Computed values

Task: estimate the r2SCAN+D3(BJ) result for monoclinic In₄GaP₄Sb (space group Cm, No. 8).
Answer: theoretical ε(lowest unoccupied) − ε(highest occupied) 0.000 eV

Q: What does rev-vdW-DF2 give for a sheet of CdCl2 (space group R-3m) (5 layers)?
A: The electron affinity (EA) is 4.7 eV.

Q: What does optB88-vdW give for W_Mo (q = 0) (site 1 of 2) in orthorhombic WMo₃Se₈ (space group Imm2, No. 44) (24-atom supercell, referenced to the pure elements) (remark: doubtful: it includes the strain energy of another functional's geometry)?
A: The ΔE_f is 0.4 eV.

Task: estimate the PET-OMat-S (machine-learned potential) result for rhombohedral Y₃Sc₂(112̄0) (space group R3̄m, No. 166) (slab thickness = 6.8 Å).
Answer: surface energy per unit area 1.0 J/m²

Q: What does mBEEF give for monoclinic In₂MnHfTiS₆ (space group C2, No. 5)?
A: The conduction-band effective mass is 0.94 m_e.

Task: estimate the DFT-PBEsol result for orthorhombic Mn₃B₄(100) (space group Immm, No. 71) (slab thickness = 7.3 Å).
Answer: net spin moment 0.7 Bohr magnetons per atom

Q: What does DFT-HSE06 give for tetragonal La₆ZnIn(100) (space group I4/mmm, No. 139) (slab thickness = 7.9 Å)?
A: The vacuum work function is 2.9 eV.

Q: What does r2SCAN+SOC give for Nb2W2S7Te (space group Cm)?
A: The density of states within about 0.4 eV of the Fermi energy is 0.458 states/eV per atom.

Task: estimate the DFT-r2SCAN result for tetragonal TaNi₂Al₃(110) (space group P4/mmm, No. 123) (slab thickness = 8.1 Å).
Answer: mean nearest-neighbor separation 2.482 Å, vertical distance between the film's topmost and bottommost nuclei 6.205 Å and shortest interatomic distance 2.384 Å

Task: estimate the DFT (LDA) result for a (100) slab of HfRhSi (thickness ~13 Å, Nb replacing the outermost Hf atoms).
Answer: net spin moment 0.0 Bohr magnetons per atom

Q: What does r2SCAN+rVV10 give for trigonal Co₃AuSn₂(101̄0) (space group P3̄m1, No. 164) (slab thickness = 3.7 Å)?
A: The spin polarization P close to the Fermi level is -9.94 % and the maximum atom-resolved spin moment is 2.140 Bohr magnetons.

Task: estimate the DFT-HSE06 result for the (100) surface of Hf2PtSi2 (space group P4/mbm) (6.3 Å film).
Answer: valence band maximum below the vacuum level 4.0 eV

Q: What does M08-HX give for Ir_Ru in trigonal SrRu₂O₆ (space group P3̄1m, No. 162) (1/6 substitution) (remark: doubtful)?
A: The theoretical ε(lowest unoccupied) − ε(highest occupied) is 0.000 eV.

Q: What does DFT-HSE06 give for half-Heusler ZrIrAs(110) (space group F4̄3m, No. 216) (slab thickness = 12.9 Å)?
A: The theoretical band-gap energy is 0.3 eV.

Q: What does DFT-HSE06 give for Pb_Te (q = 0) in monoclinic Pb₄S₂SeTe (space group C2, No. 5) (simulation box of 32 atoms)?
A: The theoretical ε(lowest unoccupied) − ε(highest occupied) is 0.000 eV.

Task: estimate the PET-OMAD-S (machine-learned potential) result for Bi substituting for Te in HgZnTe2 (space group I-42d) (1 in 16).
Answer: ΔE_sub 1.3 eV

Q: What does DFT-r2SCAN give for Hf substituting for Ti in TiNbAlC (space group P-3m1) (1 in 8)?
A: The unit cell dimension a is 3.092 Å, the cell length c is 13.90 Å, the avg. dopant–NN distance (3 neighbors) is 2.208 Å and the volume change per atom is 1.175 %.

Q: What does OFR2 give for a neutral Ge interstitial in Ge5Si2C9 (space group Pm) (32-atom cell, from the pure elements) (remark: doubtful: it includes the strain energy of another functional's geometry)?
A: The ΔE_f is 3.2 eV.

Q: What does r2SCAN+SOC give for W_Ta in tetragonal Ta₄CuGa (space group P4/mcc, No. 124) (1/16 substitution) (remark: doubtful: it includes the strain energy of another functional's geometry)?
A: The ΔE_sub is 0.6 eV.

Q: What does DFT-r2SCAN give for Ga_Al in D03 triiron aluminide (1/8 substitution)?
A: The unit cell dimension a is 5.783 Å, the avg. dopant–NN distance (8 neighbors) is 2.500 Å and the volume change per atom is 0.035 %.

Task: estimate the DFT-PBEsol result for cubic Cr₂FeAl(110) (space group F4̄3m, No. 216) (slab thickness = 6.0 Å) (remark: doubtful).
Answer: net spin moment 0.5 Bohr magnetons per atom

Task: estimate the r2SCAN+D3(BJ) result for the (11-20) surface of MgCuAs (space group P3m1) (8.2 Å film).
Answer: valence band maximum below the vacuum level 4.1 eV

Q: What does r2SCAN+SOC give for monoclinic Ir₂Al₈Ge(010) (space group C2/m, No. 12) (slab thickness = 7.1 Å)?
A: The density of states within about 0.2 eV of the Fermi energy is 0.370 states/eV per atom.

Q: What does PET-OMat-S (machine-learned potential) give for Mg_Al in NiAs-type aluminium phosphide (space group P6₃/mmc, No. 194) (1/18 substitution)?
A: The ΔE_sub is 0.1 eV.

Q: What does DFT-r2SCAN give for a (0001) slab of Au₃Sb₂ (thickness ~8 Å, Cu replacing the outermost Au atoms) (remark: doubtful)?
A: The density of states within about 0.2 eV of the Fermi energy is 0.424 states/eV per atom.

Q: What does DFT-PBEsol give for In substituting for Au in AuCu2Zn (space group I4/mmm) (1 in 8)?
A: The density of states within about 0.4 eV of the Fermi energy is 0.300 states/eV per atom.

Q: What does DFT-r2SCAN give for trigonal Mg₃Y₂Au₄(0001) (space group P3̄m1, No. 164) (slab thickness = 9.5 Å)?
A: The density of states within about 0.2 eV of the Fermi energy is 0.529 states/eV per atom.

Q: What does r2SCAN+D3(BJ)-ATM give for monoclinic Ba₂ThCu₂Se₅ (space group C2/m, No. 12)?
A: The E_form is -1.7 eV atom⁻¹.

Q: What does DFT-HSE06 give for rhombohedral Mg₂Zn₃SSe₄(112̄0) (space group R3m, No. 160) (slab thickness = 8.0 Å)?
A: The electron affinity (EA) is 3.3 eV.

Task: estimate the DFT-HSE06 result for As_S in tetragonal Be₂STe (space group I4̄2d, No. 122) (1/8 substitution) (remark: doubtful).
Answer: net μ_spin per cell 1 Bohr magnetons

Task: estimate the rev-vdW-DF2 result for rhombohedral BaPdAgZn(112̄0) (space group R3m, No. 160) (slab thickness = 6.7 Å).
Answer: vacuum work function 3.4 eV

Task: estimate the PET-OMat-S (machine-learned potential) result for Zr2Ni2Ag (space group P4/mbm) (remark: without LO-TO splitting).
Answer: highest Γ-point phonon frequency 239 cm⁻¹